{"formula": "post-reactive complex in the gas-phase abstraction reaction of NiCl2 with SiCl3 to give NiCl and SiCl4", "case": "calculated as a doublet", "xc": "ωB97X-D3(BJ)", "nickel–chlorine distance for the bond that the reaction cleaves [Å]": 2.35, "Ni–Cl Mayer BO (bond cleaved in the reaction)": 0.36, "distance between the Si and Cl atoms that become bonded in the reaction [Å]": 2.06, "Si-Cl Mayer bond order (bond formed by the reaction)": 1.06}
{"formula": "ligand-exchange intermediate for NiCl2(g) + SiH2Cl2(g) → NiHCl(g) + SiHCl3(g)", "case": "triplet spin state, new bonds formed and old bonds not yet broken", "xc": "ωB97X-V", "nickel–chlorine distance for the bond that the reaction cleaves [Å]": 2.41, "Ni–Cl Mayer BO (bond cleaved in the reaction)": 0.42, "silicon–hydrogen distance for the bond that the reaction cleaves [Å]": 1.66, "Si–H Mayer BO (bond cleaved in the reaction)": 0.50, "distance between the Ni and H atoms that become bonded in the reaction [Å]": 1.64, "Ni-H Mayer bond order (bond formed by the reaction)": 0.45}
{"formula": "product complex of the gas-phase ligand exchange Ni(tmeda)Cl2 + Al(CH3)3 → Ni(tmeda)(CH3)Cl + Al(CH3)2Cl", "case": "triplet; tmeda: tetramethylethylenediamine", "xc": "ωB97X-V", "nickel–chlorine distance for the bond that the reaction cleaves [Å]": 2.49, "Ni–Cl Mayer BO (bond cleaved in the reaction)": 0.34, "aluminum–carbon distance for the bond that the reaction cleaves [Å]": 4.07, "Al–C Mayer BO (bond cleaved in the reaction)": 0.00, "distance between the Ni and C atoms that become bonded in the reaction [Å]": 2.00, "Ni-C Mayer bond order (bond formed by the reaction)": 0.92}
{"formula": "gas-phase insertion Ni(tmeda)Cl2 + SiF2 → Ni(SiClF2)(tmeda)Cl", "case": "tmeda: tetramethylethylenediamine", "xc": "ωB97X-D3(BJ)", "d(Ni–Cl) of the broken bond in the product [Å]": 3.52, "product Mayer bond order for the broken nickel–chlorine bond": 0.03, "length of the newly formed Ni–Si bond in the product [Å]": 2.19, "Mayer bond order of the product's new nickel–silicon bond": 0.97, "length of the newly formed Si–Cl bond in the product [Å]": 2.07, "Mayer bond order of the product's new silicon–chlorine bond": 1.10}
{"formula": "ligand-exchange pathway from NiCl2 + AlH(CH3)2 to NiHCl + Al(CH3)2Cl in the gas phase", "xc": "ωB97X-D3(BJ)", "length of the reacting Ni–Cl bond in the first reactant [Å]": 2.07, "Ni–Cl Mayer bond order in the first reactant (reacting bond)": 1.15, "Hirshfeld partial charge on the Ni atom of the first reactant [e]": 0.41, "r(Al-H) for the reacting bond of reactant 2 [Å]": 1.59, "Al-H Mayer BO (reacting bond, reactant 2)": 0.94, "Al Hirshfeld charge (reactant 2) [e]": 0.55}